DFT results

According to GGA-PBE, Siᵢ⁰ in C₅Si₄Sn (P3m1) (periodic cell with 30 atoms) has a largest shift of a host atom of 0.329 Å.